Calculated properties

Formula; Case; Method; Charge on the Cr atom from Hirshfeld population analysis (HPA) [e]; Hirshfeld charge per terminal O on the central Cr atom [e]; Least positive Hirshfeld charge on one ethoxo ligand [e]; Most positive Hirshfeld charge on one ethoxo ligand [e]; Hirshfeld spin population ρ_spin(Cr); Spin population (Hirshfeld) of each terminal oxygen attached to the central chromium
gaseous CrO2(OEt)2⁻; doublet, anion of: diethoxodioxochromium; ωB97X-D3(BJ); 0.66; -0.46; -0.38; -0.35; 0.97; -0.03